At the r2SCAN+rVV10 level, RuO₄ on am-HfO₂ with a surface OH concentration of 6.7×10¹⁴ cm⁻² (molecularly adsorbed at 0.84 per nm²) (remark: the gap nearly closes, so it's sensitive to the cell and method; one small patch, and a learned potential made the glass) shows a shortest bond from adsorbate O to surface Hf of 2.46 Å and a largest change in Ru-O bond length on adsorption of 0.029 Å.
According to GGA-PBEsol, Ta₂B (I4/mcm, No. 140) (after r2SCAN structural relaxation) (remark: the lattice has imaginary phonons at 295 K in one or more functionals) has a product ρλ of resistivity and mean free path (constant mean free path, along a) of 16.5 ×10⁻¹⁶ Ω m², a product ρλ of resistivity and mean free path (constant mean free path, along c) of 7.50 ×10⁻¹⁶ Ω m² and a product ρλ of resistivity and mean free path (constant mean free path, from the conductivity's mean over directions) of 11.8 ×10⁻¹⁶ Ω m².
At the DFT-LDA level, the P21/c monoclinic phase of HfO₂ with N dopants at 6.25% of anion sites and charge-neutralizing O vacancies at 3.12% of sites (Hf₃₂O₅₈N₄ cell at its equilibrium lattice parameters) (remark: not checked against measurements) shows a shortest edge of the pseudocubic cell of 5.071 Å, a middle edge of the pseudocubic cell of 5.133 Å and a longest edge of the pseudocubic cell of 5.235 Å.
According to r2SCAN+rVV10, the band of the antisymmetric N-H stretch of weakly hydrogen-bonded NH2 bonded to Al (one mode per cell) at the reacting site after the step N-H* + Hf(NMe2)4 → N-Hf(NMe2)3* + HNMe2 on AlN(10-10), with one NH2 on each top Al and one H on each top N (0.9 nm² cell) (remark: noisy force constants; the product may have lower forms) has a Cartesian force constant between the bond's two atoms (along the bond) of 41.2 eV/Å².
At the transition-state theory on rev-vdW-DF2//r2SCAN+rVV10 level, the reaction SiH4(g) → SiH3* + H* (dissociative adsorption; SiH3 goes to the Ga adatom and H to the N rest atom) at an adatom and the nearest rest atom (bare Ga and bare N) on clean GaN(000-1) with a 2×2 Ga-adatom reconstruction (1.05 nm² surface cell) (remark: r2SCAN+rVV10 missed its lab check on barriers; a lower path may exist) shows a log10 of the rate of crossing the barrier in s⁻¹ (from the gas at 1 Torr, per free site, 700 °C) of 4.0, a log10 of the rate of crossing the barrier in s⁻¹ (from the gas at 1 Torr, per free site, 900 °C) of 3.9, a log10 of the rate of crossing the barrier in s⁻¹ (from the gas at 1 Torr, per free site, 1100 °C) of 3.9 and a log10 of the rate constant of crossing the barrier in s⁻¹ (from the adsorbed state, 700 °C) of 11.7.
At the r2SCAN+rVV10//rev-vdW-DF2 level, the decomposition of surface-bound CH₃OH to surface-bound CH₂OH and H on Mo(110) with 2.7 coadsorbed CH₂CHCH₂ per nm² (surface cell area 1.12 nm²) (remark: the same calculation in rev-vdW-DF2 missed its lab check on clean surfaces' barriers) shows an activation barrier from the adsorbed reactant of 0.87 eV, a reverse activation barrier from the separately adsorbed products of 1.36 eV and an energy of the transition state less that on the clean surface, both relative to the gas of 0.37 eV.
At the r2SCAN+rVV10 level, a C atom (in C2H4O2; bonded to 2 O and C, and to Si of the surface) of reacted acetic acid (inserted into a surface Si-Si bond) on Si(100)(2×1) with 0.5 ML NH₂ and 0.5 ML H paired on each dimer, with NH₂ confined to one side of the row (θ = 0.85 nm⁻²) (remark: other products may be lower) shows a shortest bond length C-O of 1.41 Å, a longest bond length C-O of 1.42 Å, a bond length C-C of 1.52 Å, a bond length C-Si (to the surface) of 1.95 Å and a height above the adsorbate-free surface's top heavy atom of -0.2 Å.
At the r2SCAN meta-GGA level, interstitial Li in amorphous Si₄O₅N₂ (charge: +1, configurational average over supercells) (remark: a learned potential made the glass) shows a Bader charge of Li (at the transition state of migration) of 0.92 e, a net spin moment (at the transition state of migration) of 0 μB, a distance from Li to its nearest atom (at the transition state of migration) of 1.96 Å and a strain energy of the glass (at the transition state of migration) of 0.54 eV.